Simulation summary

* PbGeCTe, 2D sheet: LDA (remark: doubtful) work function φ 3.60 eV
* germanium, 2D sheet: PBE work function φ 4.68 eV
* SnSTe, sheet, on the lattice of MoSTe: r2SCAN (remark: doubtful) work function φ 5.95 eV
* NbSSe, 2D sheet, -1.5% biaxial strain in its plane: AM05 (remark: doubtful) work function φ 5.60 eV
* MoSSe, 2D sheet, on the lattice of GeSSe: PBE (remark: doubtful) work function φ 5.37 eV
* HgGaSSe, 2D sheet, -1% biaxial strain in its plane: LDA (remark: doubtful) work function φ 5.93 eV
* Au2Se2Te, 2D sheet: PBE (remark: doubtful) work function φ 4.78 eV
* niobium disulphide, 2D sheet: rev-vdW-DF2 work function φ 6.31 eV
* GeSb2Te4, sheet: PBEsol+SOC (remark: doubtful) work function φ 4.53 eV
* HfPbSe2Te2, sheet, on the lattice of HfSnSe2Te2: PBE (remark: doubtful) work function φ 4.86 eV
* NbSn3S8, sheet: PBE work function φ 5.86 eV
* Ta4MoS10, 2D sheet: PBEsol work function φ 5.91 eV
* MnFeSSe, 2D sheet, +1.2% uniaxial strain in its plane, at right angles to a shortest lattice vector: LDA (remark: doubtful) work function φ 4.71 eV
* HfSeTe, 2D sheet: PBE work function φ 4.72 eV
* NaF2, 2D sheet: r2SCAN work function φ 6.53 eV
* TiPbSe2Te2, 2D sheet: MS2 (remark: doubtful) work function φ 5.32 eV
* Fe2AsI, 2D sheet, +0.5% uniaxial strain in its plane, at right angles to a shortest lattice vector: rVV10 (remark: doubtful) work function φ 5.25 eV
* silicon, 2D sheet: r2SCAN work function φ 4.68 eV
* Ga2Sb2SeS2Te3, 2D sheet: PBEsol work function φ 4.95 eV
* Ga2SeTe2, 2D sheet: BLYP work function φ 4.76 eV
* VAsBr, 2D sheet: PBEsol (remark: doubtful) work function φ 4.07 eV
* tantalum ditelluride, 2D sheet: PBEsol work function φ 4.92 eV
* GaSbSe3, 2D sheet, on the lattice of InSbSe3: PBEsol work function φ 5.38 eV
* MoPtS2Te2, sheet: r2SCAN (remark: doubtful) work function φ 4.28 eV